Simulation summary

Q: What does r²SCAN+SOC give for Ca3SnPb2Se6 in C2/m?
A: The energy of mixing from CaPbSe2 and CaSnSe2 in the P4/mmm structure is -0.395 meV/atom.